Simulation summary

trigonal InGaAlSb₃ (No. 156), +0.5% biaxial strain in the (0001) plane / PBE / lowest zone-centre optic mode frequency (negative when imaginary) 34.86 cm⁻¹